1. SnS-type SnSiSeTe monolayer with an upper Si–Se sublayer and a lower Sn–Te sublayer, after relaxation of an initially polar structure: PBEsol (remark: not checked against measurements; the polarization's branch is taken from another method; another form is lower than the polar one) in-plane dipole moment per unit area (2D polarization) 368 pC/m, effective charge per metal atom averaged over the polar displacement 4.9 e